Calculated properties

Q: What does B3LYP-D4/C-PCM with no outer waters give for [TiCl2(OH)(H2O)3] in water (geometry: octahedral, multiplicity: 2)?
A: The shortest bond length from Ti to Cl is 2.432 Å, the longest bond length from Ti to Cl is 2.445 Å, the bond length from Ti to hydroxide is 1.842 Å, the shortest bond length from Ti to water is 2.147 Å and the longest bond length from Ti to water is 2.255 Å.